At the PET-OMAD-S (machine-learned potential) level, Bi<sub>2</sub>GaAl (space group P4/mmm, tetragonal) shows a c<sub>44</sub> of 13.62 GPa, a Poisson's ratio ν<sub>H</sub> in the Hill approximation of 0.400, an isotropic aggregate V<sub>P</sub> of 2.707 km s⁻¹, a transverse sound velocity v<sub>t</sub> of the polycrystalline aggregate of 1.103 km s⁻¹ and a Θ<sub>D</sub> (elastic) of 127.4 K.